Calculated properties

Crystal  Space group  Functional  Unscreened Drude plasma energy [eV]  Minimum principal-axis bare plasma energy ħω_p,min [eV]  Lowest plasmon energy [eV]  α_s (opaque sample) [%]  Visible light transmittance of a 10 nm film [%]  Spectral width of the hyperbolic regime [eV]
La2ZrIr4Ga3  P-4m2  r2SCAN meta-GGA  2.66  2.18  13.69  47  25  0.00